DFT results

| Formula | Symmetry | Theory | Result |
|---|---|---|---|
| La1 Sb2 Sn1 | P4/mmm | r2SCAN+rVV10 | lanthanum 5d occupation number per atom 2.2; lanthanum 4f occupation number per atom 0.3; mean energy of the filled lanthanum 4f states measured from the Fermi level -1.17 eV; tin 5s occupation number per atom 1.6; mean energy of the filled tin 5s states measured from the Fermi level -6.75 eV; tin 5p occupation number per atom 2.3 |
| C6 Mn12 Y1 | R3̄m | r2SCAN | Bader volume averaged over Y sites 14.8 Å³; Bader volume averaged over Mn sites 9.9 Å³; Bader volume averaged over C sites 10.1 Å³ |
| As2 Co2 Ni3 | Ibam | r2SCAN | principal component of the electric field gradient at the cobalt site 3.42 ×10²¹ V/m²; quadrupole asymmetry parameter for cobalt 0.86; absolute value of the nuclear quadrupole coupling constant of cobalt 34.7 MHz; position of the highest-frequency peak in the cobalt NQR spectrum 6.86 MHz; principal component of the electric field gradient at the arsenic site -7.06 ×10²¹ V/m²; quadrupole asymmetry parameter for arsenic 0.40 |
| NbW4Mo3 | Pmmm | r2SCAN | L* value 80; redness (a*) 2; b* value 1; C* 2 |
| O7 Si2 Tc1 Yb1 | C2 | r2SCAN | silicon 3p occupation number per atom 0.9; occupied Si 3p band centre relative to the VBM -7.43 eV; oxygen 2p occupation number per atom 5.1; occupied O 2p band centre relative to the VBM -5.81 eV |
| Au2 Ga1 In1 Y1 | P4/nmm | r2SCAN | imaginary part of the interband dielectric function at 0.5 eV 55; imaginary part of the interband dielectric function at 0.75 eV 33; imaginary part of the interband dielectric function at 1 eV 21; imaginary part of the interband dielectric function at 1.25 eV 14; imaginary part of the interband dielectric function at 1.5 eV 15; imaginary part of the interband dielectric function at 2 eV 13 |
| CsLaP4O12 | P21 | r2SCAN shifted to the HSE06 gap | static refractive index n(0) 1.56; ion-clamped dielectric constant 2.44; index of refraction n for 589 nm light 1.57; double refraction at long wavelengths 0.009; Δn(589 nm) 0.010; Abbe number (νd) 73 |
| Ge1 Ir2 La2 | C2/c | r2SCAN | R(450 nm) 47 %; R(550 nm) 47 %; R(633 nm) 50 %; R(650 nm) 51 % |